NiSi (space group Pnma), silicon-site beryllium / RPBE on r2SCAN geometries (remark: not checked against measurements) / defect formation energy of dissolved Be, chemical potentials fixed by bulk Be and bulk Si 0.35 eV
Ta2O5 glass, one triplet O2 molecule, at the minimum-energy site of one simulation cell, centre 2.5 Å from the closest atom of the guest-free glass, closest contact O···O = 2.65 Å / rev-vdW-DF2 on r2SCAN+rVV10 geometries (remark: not checked against measurements; a learned potential made the glass; the search can miss sites where the gas takes an electron or reacts) / solution energy (relative to the free gas, negative if bound) -0.02 eV